Simulation summary

The reaction Ru(C5H5)* + H2 → RuH(C5H5)* + H* (with that H on an atom that held the fragment) on TiN(111), with a full layer of O in the places of the next N, and H on one O in three, carrying the product of O-H* + RuCp2 → O-Ru(C5H5)* + CpH (supercell area 0.93 nm², p_gas = 10 Pa) was studied in transition-state theory on optB88-vdW//r²SCAN+rVV10 (remark: not checked against measurements), where its Arrhenius activation energy of the reaction from the adsorbed state at 250 °C equals 0.75 eV, its log k (base 10, k in s⁻¹) for the surface reaction from the adsorbed state at 250 °C equals 4.5 and its log10 of the forward rate per site in s⁻¹ at 250 °C, ignoring the reverse reaction equals -3.7.

Within transition-state theory on rev-vdW-DF2//r²SCAN+rVV10, the reaction [C6H6N]* + Ru(tmm)(CO)3 → [C6H6N]Ru(tmm)(CO)2* + CO (Ru(tmm)(CO)3 = tricarbonyl(trimethylenemethane)ruthenium) at a full inhibitor layer of aniline (bound by aniline + OH* → C6H6N* + H2O; 4.5 per nm²), less one molecule per cell, on a-Al2O3 with a surface OH coverage of 7.2 per nm² (supercell area 1.11 nm², p_gas = 10 Pa) (remark: not checked against measurements; an unconfirmed saddle; one patch of a glass that a learned potential made; the slab has a lower form; with estimated vibrations) is found to have an Arrhenius activation energy of the reaction from the adsorbed state at 250 °C of 1.71 eV, a log k (base 10, k in s⁻¹) for the surface reaction from the adsorbed state at 250 °C of -4.5, a lg(k_rev/s⁻¹), T = 250 °C of 10.5 and a log10 γ (γ = reaction probability per collision) at 250 °C of -19.0.

Within transition-state theory on HSE06-D3(BJ)//r²SCAN+rVV10, the reaction O-H* + Ru(EtCp)2 → O-Ru(EtCp)* + EtCpH (Ru(EtCp)2 = bis(ethylcyclopentadienyl)ruthenium) at a full inhibitor layer of (dimethylamino)trimethylsilane (bound by SiMe3(NMe2) + H* → SiC3H9* + C2H7N; 2.0 per nm²), less one molecule per cell, on β-phase Si3N4(0001) covered by 6.0 OH and 6.0 NH per nm² (supercell area 1.50 nm², p_gas = 10 Pa) (remark: not checked against measurements; from a constrained structure, not a true saddle; the slab has a lower form; with estimated vibrations) is found to have an Arrhenius activation energy of the reaction from the adsorbed state at 250 °C of 1.41 eV, a log k (base 10, k in s⁻¹) for the surface reaction from the adsorbed state at 250 °C of -0.4 and a log10 γ (γ = reaction probability per collision) at 250 °C of -16.0.

Within transition-state theory on optB88-vdW//r²SCAN+rVV10, the reaction [S]* + MoCl5 → Cl* + [S]MoCl4* at a full inhibitor layer of benzenethiol (bound by PhSH → C6H5* + S* + ½ H2; 2.0 per nm²) on W (110), bare (supercell area 1.48 nm², p_gas = 10 Pa) (remark: not checked against measurements; from a constrained structure, not a true saddle; with estimated vibrations) is found to have an Arrhenius activation energy of the reaction from the adsorbed state at 400 °C of 0.63 eV, a log k (base 10, k in s⁻¹) for the surface reaction from the adsorbed state at 400 °C of 8.5, a lg(k_rev/s⁻¹), T = 400 °C of 6.8 and a log10 of the forward rate per site in s⁻¹ at 400 °C, ignoring the reverse reaction of 4.1.

The reaction RuCpEt(CO)2 → C9H9O2Ru* + H* (by C-H scission; RuCpEt(CO)2 = dicarbonyl(cyclopentadienyl)(ethyl)ruthenium) at a full inhibitor layer of acetylacetone (enol) (bound by Hacac → C5H7O2* + ½ H2; 2.5 per nm²) on bare Ru(0001) (1.57 nm² cell, gas at 10 Pa) was studied in transition-state theory on rev-vdW-DF2//r²SCAN+rVV10 (remark: not checked against measurements; the inhibitors move aside, over an unknown barrier; with estimated vibrations), where its Arrhenius activation energy of the reaction from the adsorbed state at 250 °C equals 1.13 eV, its log k (base 10, k in s⁻¹) for the surface reaction from the adsorbed state at 250 °C equals 0.1, its lg(k_rev/s⁻¹), T = 250 °C equals 7.2 and its log10 γ (γ = reaction probability per collision) at 250 °C equals -12.3.

The reaction O-H* + Hf(NMe2)4 → O-Hf(NMe2)3* + HNMe2 (Hf(NMe2)4 = tetrakis(dimethylamido)hafnium) at a full inhibitor layer of butanal (bound by butanal + H* → C4H9O*; 3.0 per nm²), less one molecule per cell, on hydroxylated monoclinic ZrO2(-111) facet bearing 4.5 bridging OH groups per square nanometer (supercell area 1.33 nm², p_gas = 10 Pa) was studied in transition-state theory on optB88-vdW//r²SCAN+rVV10 (remark: not checked against measurements; an unconfirmed saddle; with estimated vibrations), where its Arrhenius activation energy of the reaction from the adsorbed state at 250 °C equals 0.50 eV, its log k (base 10, k in s⁻¹) for the surface reaction from the adsorbed state at 250 °C equals 8.3, its lg(k_rev/s⁻¹), T = 250 °C equals 9.4 and its log10 γ (γ = reaction probability per collision) at 250 °C equals 0.0.

The reaction BuSH → SBu* + H* (by S-H scission, opening one of the surface's Si-O bonds; BuSH = butanethiol) on methylated amorphous SiO2 (a model of SiOCH), with 2.8 Si-CH3 and 1.4 OH per nm² (1.45 nm² cell, gas at 10 Pa) was studied in transition-state theory on optB88-vdW//r²SCAN+rVV10 (remark: r2SCAN+rVV10 missed its lab check on sticking probabilities; one patch of a glass that a learned potential made; the slab may have a lower form), where its Arrhenius activation energy of the reaction from the adsorbed state at 250 °C equals 1.42 eV, its log k (base 10, k in s⁻¹) for the surface reaction from the adsorbed state at 250 °C equals -2.1, its lg(k_rev/s⁻¹), T = 250 °C equals 4.5 and its log10 of the forward rate per site in s⁻¹ at 250 °C, ignoring the reverse reaction equals -6.4.

The reaction Mo(NtBu)2(NMe2)* + H2 → MoH(NtBu)2* + HNMe2 on AlN(0001), with NH2 on three in four of the top Al atoms and NH3 on the rest, carrying the product of N-H* + Mo(NtBu)2(NMe2)2 → N-Mo(NtBu)2(NMe2)* + HNMe2 (supercell area 1.00 nm², p_gas = 10 Pa) was studied in transition-state theory on r²SCAN+rVV10 (remark: not checked against measurements; the adsorbed and transition states count from slightly different forms of the surface; the polar slab has an unscreened field; the precursor's own reaction is doubtful; the reference surface relaxed to a lower form), where its Arrhenius activation energy of the reaction from the adsorbed state at 250 °C equals 1.68 eV, its lg(A/s⁻¹) for the forward reaction of the adsorbed reactant, T = 250 °C equals 9.3 and its log k (base 10, k in s⁻¹) for the surface reaction from the adsorbed state at 250 °C equals -6.9.